DFT results

Q: What does DFT-r2SCAN give for B1 ZrC?
A: The formation energy is -1.07 eV/atom.
When it is measured, the formation enthalpy is -45 kcal/mol, or -0.976 eV/atom (298 K).

Task: estimate the MS2 result for LiAg3 (P63/mmc) (+3% biaxial strain in the (0001) plane).
Answer: density of states at the Fermi level 0.299 states/eV per atom